| crystal | symmetry | case | theory | remark | result |
|---|---|---|---|---|---|
| ZrO2 | P42/nmc | +2% biaxial strain in the (001) plane | rigid-ion Morse (force field) | doubtful | total energy per atom referenced to zero strain 19.68 meV atom⁻¹; direction-averaged in-plane stress σ_ip (positive for tension) 13.81 GPa |
| MnO2 | P4_2nm | +0.5% [110] uniaxial strain | PET-OMat-S (machine-learned potential) | - | total energy per atom referenced to zero strain 0.301 meV atom⁻¹; σ_uniaxial (tensile > 0) 1.879 GPa |
| Al2In2BiAs2Sb | Pmm2 | -1% uniaxial strain along [010] | PBE+D3 | - | total energy per atom referenced to zero strain 0.746 meV atom⁻¹; σ_uniaxial (tensile > 0) -0.683 GPa |
| Pb2ZrTiO6 | Pmm2 | (010) in-plane biaxial strain of +1.2% | PET-MAD-S 1.6 (machine-learned potential) | - | total energy per atom referenced to zero strain 2.283 meV atom⁻¹; direction-averaged in-plane stress σ_ip (positive for tension) 2.133 GPa |